Calculations on HfSi2 (Cmcm, orthorhombic) (no deviation from stoichiometry) with RPBE + transition-state theory with r2SCAN vibrations (remark: the same calculation in r2SCAN missed its lab check on diffusion in compounds; a lower path may exist) yield a diffusion activation energy Q of Hf in the c direction at 300 °C (net atomic transport, not tracer) of 3.47 eV, a log₁₀ of the c-axis Hf diffusivity for net mass transport (not the tracer diffusivity) in cm²/s at 100 °C of -47.7, a log₁₀ of the c-axis Hf diffusivity for net mass transport (not the tracer diffusivity) in cm²/s at 300 °C of -31.4 and a log₁₀ of the c-axis Hf diffusivity for net mass transport (not the tracer diffusivity) in cm²/s at 400 °C of -26.9.
With r2SCAN + transition-state theory with r2SCAN vibrations, we obtain for HfSi (Pnma, orthorhombic) (no deviation from stoichiometry) (remark: this method missed its lab check on diffusion in compounds; a lower path may exist) an Arrhenius activation energy of the b-axis net-transport diffusion coefficient (not the tracer one) of Hf at 300 °C of 5.68 eV, a log10 of the mass-transport (non-tracer) diffusion coefficient of Hf along the b axis in cm²/s at 100 °C of -76.8, a log10 of the mass-transport (non-tracer) diffusion coefficient of Hf along the b axis in cm²/s at 300 °C of -50.1, a log10 of the mass-transport (non-tracer) diffusion coefficient of Hf along the b axis in cm²/s at 400 °C of -42.7, a D0 of Hf for net transport (not tracer), ∥ b of 0.7 cm²/s and a Va of D_Hf parallel to the b-axis (net-transport diffusivity, not tracer) of 1.39 atomic volumes.
With r2SCAN + transition-state theory with r2SCAN vibrations, we obtain for HfAl (Cmcm, orthorhombic) (Hf excess of 0.2 at.%) (remark: this method missed its lab check on diffusion in compounds; a lower path may exist) an Arrhenius activation energy of the b-axis net-transport diffusion coefficient (not the tracer one) of Hf at 300 °C of 3.80 eV, a log10 of the mass-transport (non-tracer) diffusion coefficient of Hf along the b axis in cm²/s at 100 °C of -55.0, a log10 of the mass-transport (non-tracer) diffusion coefficient of Hf along the b axis in cm²/s at 300 °C of -37.1, a log10 of the mass-transport (non-tracer) diffusion coefficient of Hf along the b axis in cm²/s at 400 °C of -32.2, a D0 of Hf for net transport (not tracer), ∥ b of 0.0002 cm²/s and a Va of D_Hf parallel to the b-axis (net-transport diffusivity, not tracer) of 0.66 atomic volumes.
Calculations on Hf2Si (I4/mcm, tetragonal) (Hf excess of 0.2 at.%) with PBEsol + transition-state theory with r2SCAN vibrations (remark: the same calculation in r2SCAN missed its lab check on diffusion in compounds; a lower path may exist) yield a diffusion activation energy Q of Hf in the c direction at 300 °C (net atomic transport, not tracer) of 2.43 eV, a log₁₀ of the c-axis Hf diffusivity for net mass transport (not the tracer diffusivity) in cm²/s at 100 °C of -36.4, a log₁₀ of the c-axis Hf diffusivity for net mass transport (not the tracer diffusivity) in cm²/s at 300 °C of -24.9 and a log₁₀ of the c-axis Hf diffusivity for net mass transport (not the tracer diffusivity) in cm²/s at 400 °C of -21.7.